Calculated properties

Task: estimate the r2SCAN+D4 result for ordered Ga0.5Al0.5P0.75As0.25(11-20) (P3m1) (9.7 Å film).
Answer: E_vac − E_CBM 3.82 eV